r2SCAN gives a Cl_C-V_C pair in 4H-silicon carbide (4H polytype, charge +3, on the C site with 4 Si at 1.89 Å and the C site with 4 Si at 1.88 to 1.90 Å, atom: C with 4 Si at 1.82 to 1.91 Å, 3.1 Å from the defect) (remark: the vacancy's electrons may be shared out unevenly) a ground-state Bader charge of C of -2.72 e and a defect-induced change in the Bader charge on carbon of 0.01 e.

r2SCAN on r2SCAN+rVV10 geometries gives a C atom (in C6H18N3Ta; bonded to 3 H and N; one of 6 alike) of the adsorbed product of the step O-H* + O-Ta(NMe2)4* → (O)2Ta(NMe2)3* + HNMe2 (earlier: Ta(NMe2)5 binds at O-H and loses NMe2 as HNMe2) on amorphous SiO2 with 4.1 OH per nm² (coverage 0.69 per nm²) (remark: one small patch, and a learned potential made the glass; the surface is metastable, as it has a lower form; the product may have lower forms) a Bader charge on C in the ground state of 0.42 e, a C Bader charge (core-hole state, incl. hole charge) of -0.74 e, a Bader electrons gained by the adsorbate upon core-hole creation (overestimates the charge transfer) of 0.09 and a peak-to-peak variation of the initial-state carbon 1s shift among like atoms of 0.40 eV.

r2SCAN on r2SCAN+rVV10 geometries predicts that a C atom (in C6H17N2OZr; bonded to 3 H and C; one of 2 alike) of the adsorbed product of the step O-Zr(NEtMe)3* + H2O → O-Zr(NEtMe)2(OH)* + HNEtMe (earlier: Zr(NEtMe)4 binds at O-H and loses NEtMe as HNEtMe) on hydroxylated (0001) surface of hexagonal La2O3 with 10.0 OH groups per nm² (coverage = 0.83/nm2) (remark: one of several forms of this termination; the surface is metastable, as it has a lower form; the product may have lower forms; a little less sure, as it converged slowly) has a C Bader charge (core-hole state, incl. hole charge) of -1.06 e and a Bader electrons gained by the adsorbate upon core-hole creation (overestimates the charge transfer) of 0.12.

r2SCAN predicts that the bound C–vacancy pair, with the vacancy on the Si site, in vanadium disilicide (P6222, No. 180) (carbon with 5 Si and 5 V in its coordination shell) has a q_Bader(C) of -1.32 e and a V_Bader(C) of 11.9 Å^3.

r2SCAN on r2SCAN+rVV10 geometries predicts that a C atom (bonded to 3 H and Al; one of 2 alike) of intact adsorbed AlMe2Cl on amorphous Si3N4 surface with F and NH densities of 4.3 and 4.3 nm⁻², respectively (coverage = 0.86/nm2) (remark: one small patch, and a learned potential made the glass; the surface is metastable, as it has a lower form) has a Bader charge on C in the ground state of -0.72 e, a C Bader charge (core-hole state, incl. hole charge) of -1.36 e, a Bader electrons gained by the adsorbate upon core-hole creation (overestimates the charge transfer) of 0.07 and a peak-to-peak variation of the initial-state carbon 1s shift among like atoms of 0.16 eV.

r2SCAN on r2SCAN+rVV10 geometries predicts that a C atom (in C8H19HfO3; bonded to 3 H and C; one of 6 alike) of the adsorbed product of the step O-Hf(OtBu)3* + H2O → O-Hf(OH)(OtBu)2* + tBuOH (earlier: Hf(OtBu)4 binds at O-H and loses OtBu as tBuOH) on hydroxylated monoclinic HfO2(-111), with 2.3 terminal OH and 2.3 bridging OH per nm² (coverage 0.76 per nm²) (remark: the product may have lower forms) has a Bader charge on C in the ground state of 0.01 e, a C Bader charge (core-hole state, incl. hole charge) of -1.07 e, a Bader electrons gained by the adsorbate upon core-hole creation (overestimates the charge transfer) of 0.12 and a peak-to-peak variation of the initial-state carbon 1s shift among like atoms of 0.24 eV.

r2SCAN on r2SCAN+rVV10 geometries predicts that a C atom (in C9H24N3Zr; bonded to 2 H, N, C and Zr) of reacted Zr(NEtMe)4 (split into C9H24N3Zr (on Mo and O) and C3H8N (on Mo)) on half-monolayer (2×1) phase of O in triply coordinated sites on Mo(110) (coverage = 0.55/nm2) (remark: other products may be lower) has a Bader charge on C in the ground state of 0.30 e, a C Bader charge (core-hole state, incl. hole charge) of -0.79 e and a Bader electrons gained by the adsorbate upon core-hole creation (overestimates the charge transfer) of 0.50.

r2SCAN on r2SCAN+rVV10 geometries gives a C atom (in C3NiO3; bonded to O and Ni, and to Rh of the surface; one of 2 alike) of the adsorbed product of the step Ni(CO)4 → Ni(CO)3* + CO* on clean Rh(111) surface (coverage = 1.01/nm2) (remark: the product may have lower forms) a Bader charge on C in the ground state of 0.88 e, a C Bader charge (core-hole state, incl. hole charge) of 0.17 e and a Bader electrons gained by the adsorbate upon core-hole creation (overestimates the charge transfer) of 1.04.

r2SCAN on r2SCAN+rVV10 geometries gives a C atom (bonded to 2 H and 2 C; 3.0 Å above the adsorbate-free surface's top heavy atom) of intact adsorbed BuSH on bare cubic TaN(100), distorted (coverage 0.65 per nm²) (remark: the thin slab distorts; the surface is metastable, as it has a lower form; the hole is probably overscreened in this small cell) a C Bader charge (core-hole state, incl. hole charge) of -1.08 e and a Bader electrons gained by the adsorbate upon core-hole creation (overestimates the charge transfer) of 0.44.

r2SCAN on r2SCAN+rVV10 geometries predicts that a C atom (in C3H9Si; bonded to 3 H and Si; one of 3 alike) of reacted SiMe3Cl (split into C3H9Si (on O) and Cl (with no bond to the surface)) on Ta2O5 (amorphous, 4.7 surface OH per nm²) (coverage = 0.79/nm2) (remark: one small patch, and a learned potential made the glass; the surface is metastable, as it has a lower form; other products may be lower) has a Bader charge on C in the ground state of -0.71 e, a C Bader charge (core-hole state, incl. hole charge) of -1.40 e, a Bader electrons gained by the adsorbate upon core-hole creation (overestimates the charge transfer) of 0.08 and a peak-to-peak variation of the initial-state carbon 1s shift among like atoms of 0.16 eV.

r2SCAN on r2SCAN+rVV10 geometries gives a C atom (in C6H16N2Ti; bonded to 3 H and C; one of 2 alike) of the adsorbed product of the step O-H* + O-Ti(NEtMe)3* → (O)2Ti(NEtMe)2* + HNEtMe (earlier: Ti(NEtMe)4 binds at O-H and loses NEtMe as HNEtMe) on hydroxylated anatase TiO2 (001) facet with 4.7 singly coordinated OH groups per nm² (coverage = 0.78/nm2) (remark: the real surface's full reconstruction is left out; the product may have lower forms) a Bader charge on C in the ground state of 0.01 e, a C Bader charge (core-hole state, incl. hole charge) of -1.10 e, a Bader electrons gained by the adsorbate upon core-hole creation (overestimates the charge transfer) of 0.15 and a peak-to-peak variation of the initial-state carbon 1s shift among like atoms of 0.09 eV.

r2SCAN on r2SCAN+rVV10 geometries gives a C atom (bonded to 3 H and C) of intact adsorbed acetic acid on hydroxyl-terminated alpha-Al2O3(0001) with 5.1 terminal and 5.1 bridging OH groups per square nanometer (coverage = 0.73/nm2) (remark: a bond of the surface opens) a Bader charge on C in the ground state of 0.02 e, a C Bader charge (core-hole state, incl. hole charge) of -1.12 e and a Bader electrons gained by the adsorbate upon core-hole creation (overestimates the charge transfer) of 0.11.